Simulation summary

According to PET-OMat-S (machine-learned potential), Pb₂CGe (P6₃mc) has a formation energy of 0.98 eV per atom.